Simulation summary

TiGe (space group F-43m) | r2SCAN+rVV10 | formation energy per atom 0.4 eV per atom
CdZn5Se6 (space group P3m1) | LDA | atomic volume 22 Å³/atom